Computed values

Q: What does rev-vdW-DF2 give for atomic P on the Si-terminated C49-TiSi2(021) surface (axes a < c < b, 1.2 P atoms/nm², most stable site) (remark: the real surface would probably be partly covered by its own adatoms)?
A: The smallest of the three phosphorus vibration frequencies in the rigid-lattice approximation is 22 cm^-1, the middle of the three vibrational frequencies of P (host atoms fixed) is 270 cm^-1 and the highest of the three P normal-mode frequencies in a rigid host is 344 cm^-1.